Computed values

MnCo3Zn (space group Cmcm, orthorhombic) by r²SCAN (remark: metallic, and in good metals electrons carry most of the heat) -> bulk over shear modulus 2.00, longitudinal sound speed 5.62 km/s, transverse sound speed 3.08 km/s, mean sound speed 3.43 km/s, Debye temperature 450 K, minimum lattice thermal conductivity 1.3 W/(m K)
AgBiO3 (silver bismuthate) (space group R-3, rhombohedral) by r²SCAN -> bulk over shear modulus 8.02, longitudinal sound speed 3.58 km/s, transverse sound speed 1.17 km/s, mean sound speed 1.33 km/s, Debye temperature 162 K, minimum lattice thermal conductivity 0.55 W/(m K)